Calculated properties

With a mean-field microkinetic model on rev-vdW-DF2 (worse than guessing on published processes), we obtain for the Ni(Me-amd)2/Al(C2H5)3 thermal ALD process for NiAl on Al/Ni-terminated NiAl(110) (doses: 10 Pa for 2 s then 100 Pa for 10 s, with 5 s purges, Me-amd: N,N'-dimethylacetamidinate) (remark: this model missed its lab check; growth from the precursor alone may be false; the precursor already loosens a ligand as it lands; the model has no sink for the precursor's carbon, so any that stays limits growth; unlimited, CVD-like growth from an endless supply of gas, off the film's composition, with solid C favoured) a net Ni growth per cycle at 300 °C of 6800 atoms/nm².
Calculations on thermal ALD of Ni on Ni(111) from Ni(CH2CHCH2)Cp, then CH3OH (doses: 10 Pa for 2 s then 100 Pa for 10 s, with 5 s purges) with a mean-field microkinetic model on rev-vdW-DF2 (worse than guessing on published processes) (remark: this model missed its lab check; may miss an oxide, with no Hubbard U; the model has no sink for the precursor's carbon, so any that stays limits growth; no growth of Ni, with solid C favoured; that may be false, as this functional puts deposition too far uphill) yield a net Ni growth per cycle at 100 °C of 0.00 atoms/nm², a net Ni growth per cycle at 200 °C of 0.00 atoms/nm², a net Ni growth per cycle at 300 °C of 0.00 atoms/nm² and a net Ni growth per cycle at 400 °C of 0.0050 atoms/nm².
With a mean-field microkinetic model on r²SCAN+rVV10//rev-vdW-DF2 (worse than guessing on published processes), we obtain for thermal ALD of NiSi on Ni/Si-terminated NiSi(010) (axes b < a < c) from Ni(EtCp)2, then SiH2I2 (doses: 10 Pa for 2 s then 100 Pa for 10 s, with 5 s purges) (remark: this model missed its lab check; growth from the precursor alone may be false; the model has no sink for the precursor's carbon, so any that stays limits growth; some by-products' volatility is assumed; no growth of NiSi, with solid SiC favoured; that may be false, as this functional puts deposition too far uphill) a net Ni growth per cycle at 300 °C of 0.00 atoms/nm², a net Si growth per cycle at 300 °C of 0.00 atoms/nm², a net Ni growth per cycle at 400 °C of 0.00 atoms/nm² and a net Si growth per cycle at 400 °C of 0.00 atoms/nm².